Calculated properties

When a free-standing (100) film of 6 cation layers cut from cubic (Fm-3m) HfO2 (with 1 H2O taken up on each face per 25 Å² cell) is calculated with r²SCAN on r²SCAN+rVV10 geometries (remark: not checked against measurements; the film left that phase as it relaxed, and what it became depends on the search), the slab energy in excess of the bulk crystal and free H<sub>2</sub>O at 0 K, divided by the total area of both surfaces is -0.171 J/m2 and the energy measured from the monoclinic (P21/c) bulk and a reservoir of free H<sub>2</sub>O at 0 K is 188.1 meV per cation.